Computed values

When interfacial diffusion of B at the Rh(111)/α-quartz SiO2(0001) coincidence interface with O termination (matched at 13:4 surface cells, rotated by 13.9°, SiO2 strained by -1.5% and -1.5%) is calculated with RPBE (remark: the same calculation in r2SCAN missed its lab check; an idealized interface), the energy of the substitutional B above the most stable state of B there is 0.00 eV.